Computed values

Mg2RuCoSb2 [C2/c, no. 15], Cu dopant on a Co site (CuCo), 1 out of 4 by PBEsol+DMFT => largest lasting moment of a d shell in the paramagnet 0.476 μB, largest instantaneous moment of a d shell 1.405 μB
Co4Si5 [P2_1/m, no. 11], Au dopant on a Co site (AuCo) (site 1 of 4), 1 out of 16 by r2SCAN+rVV10 => density of states within about 0.4 eV of the Fermi level 0.235 states/eV per atom